crystal	symmetry	case	functional	lattice thermal conductivity [W/(m K)]	isotopically pure lattice thermal conductivity [W/(m K)]	lattice thermal conductivity in 100 nm grains [W/(m K)]	lattice thermal diffusivity [mm²/s]	isochoric heat capacity [MJ/(m³ K)]	heat capacity weighted anharmonic linewidth percent of frequency
CuMnO3	P-1	absolute temperature 600 K	r2SCAN+U	6.5	6.5	4.8	1.7	3.93	2.5